Calculations on ordered PbS0.8Se0.2 [R3m] with PBEsol yield a formation energy per atom of -0.42 eV atom⁻¹.